Calculated properties

compound & space group & case & functional & result \\
\hline
CuCaPH & P63mc, hexagonal & - & MACE-MPA-0 (machine-learned potential) & shear modulus (Hill average) 32.28 GPa; Young's modulus (Hill average) 83.53 GPa; elastic constant C11 114.3 GPa; elastic constant C12 61.17 GPa; elastic constant C13 35.08 GPa; elastic constant C33 118.1 GPa \\
NbCsS2 & P-6m2, hexagonal & - & vdW-DF-C09 & shear modulus (Hill average) 49.44 GPa; Young's modulus (Hill average) 123.3 GPa; elastic constant C11 141.9 GPa; elastic constant C12 53.26 GPa; elastic constant C13 36.51 GPa \\
AlSBr & P21/m & on the lattice of AlSCl & rev-vdW-DF2 & shear modulus (Hill average) 13.50 GPa; Young's modulus (Hill average) 34.89 GPa; Poisson's ratio (Hill average) 0.292 \\
Ta8Ru3Mg & P4/mmm & - & MACE-MPA-0 (machine-learned potential) & shear modulus (Hill average) 56.73 GPa; Young's modulus (Hill average) 154.4 GPa; elastic constant C11 261.3 GPa; elastic constant C12 170.5 GPa; elastic constant C13 155.4 GPa; elastic constant C33 205.8 GPa \\
GaCuHf & Pnma, orthorhombic & - & SevenNet-0 (machine-learned potential) & shear modulus (Hill average) 30.86 GPa; Young's modulus (Hill average) 85.89 GPa; Poisson's ratio (Hill average) 0.392; longitudinal speed of sound in a polycrystal 4.033 km/s; transverse speed of sound in a polycrystal 1.702 km/s; elastic Debye temperature 226.4 K \\
BaS & P63/mmc & - & DFT (r2SCAN) & shear modulus (Hill average) 22.74 GPa; Young's modulus (Hill average) 58.02 GPa; elastic constant C11 66.55 GPa; elastic constant C12 32.41 GPa; elastic constant C13 23.06 GPa \\
Pb3Cd5S7Te & Cm, monoclinic & - & MACE-MPA-0 (machine-learned potential) & shear modulus (Hill average) 5.96 GPa; Young's modulus (Hill average) 16.35 GPa; Poisson's ratio (Hill average) 0.372; longitudinal speed of sound in a polycrystal 2.348 km/s; transverse speed of sound in a polycrystal 1.059 km/s; elastic Debye temperature 114.4 K \\
Ta2Nb2GeP7 & P1 & - & PET-OMat-S (machine-learned potential) & shear modulus (Hill average) 73.26 GPa; Young's modulus (Hill average) 185.7 GPa; Poisson's ratio (Hill average) 0.268; longitudinal speed of sound in a polycrystal 5.738 km/s; transverse speed of sound in a polycrystal 3.233 km/s; elastic Debye temperature 420.4 K \\
AlGaBP3 & Cm, monoclinic & - & SevenNet-0 (machine-learned potential) & shear modulus (Hill average) 37.12 GPa; Young's modulus (Hill average) 98.78 GPa; Poisson's ratio (Hill average) 0.331; Vickers hardness (empirical estimate) 5.605 GPa; longitudinal speed of sound in a polycrystal 6.785 km/s; transverse speed of sound in a polycrystal 3.414 km/s \\
NiCuLaGe2 & I-4m2, tetragonal & - & MACE-MPA-0 (machine-learned potential) & shear modulus (Hill average) 44.99 GPa; Young's modulus (Hill average) 116.4 GPa; elastic constant C11 169.4 GPa; elastic constant C12 44.11 GPa; elastic constant C13 73.01 GPa; elastic constant C33 129.4 GPa \\
NaLaHf2O6 & R3 & - & DFT (PBEsol) & shear modulus (Hill average) 70.21 GPa; Young's modulus (Hill average) 182.4 GPa; elastic constant C12 122.7 GPa; elastic constant C13 94.24 GPa; elastic constant C33 195.3 GPa \\
Al2ScBP4 & Imm2, orthorhombic & - & MACE-MPA-0 (machine-learned potential) & shear modulus (Hill average) 15.23 GPa; Young's modulus (Hill average) 42.36 GPa; Poisson's ratio (Hill average) 0.391; longitudinal speed of sound in a polycrystal 5.756 km/s; transverse speed of sound in a polycrystal 2.434 km/s; elastic Debye temperature 307.8 K \\
CeCs2Br6 & P-3m1, trigonal & on the lattice of Cs2CeCl6 & SG4 & shear modulus (Hill average) 9.56 GPa; Young's modulus (Hill average) 24.97 GPa; elastic constant C11 37.48 GPa; elastic constant C12 15.78 GPa; elastic constant C13 13.09 GPa \\
Sn3CGe2 & P-4m2, tetragonal & - & MACE-MPA-0 (machine-learned potential) & shear modulus (Hill average) 28.03 GPa; Young's modulus (Hill average) 74.29 GPa; elastic constant C11 109.8 GPa; elastic constant C12 40.11 GPa; elastic constant C13 58.75 GPa; elastic constant C33 104.0 GPa \\
Zn5HgS5Se & P3m1, trigonal & - & Stillinger-Weber (force field) & shear modulus (Hill average) 27.47 GPa; Young's modulus (Hill average) 74.17 GPa; elastic constant C11 119.0 GPa; elastic constant C12 62.25 GPa; elastic constant C13 62.31 GPa; elastic constant C33 131.1 GPa \\
TiTe3 & P4/mmm, tetragonal & - & MACE-MPA-0 (machine-learned potential) & shear modulus (Hill average) 12.56 GPa; Young's modulus (Hill average) 34.70 GPa; elastic constant C11 65.11 GPa; elastic constant C12 57.01 GPa; elastic constant C13 21.28 GPa; elastic constant C33 111.3 GPa \\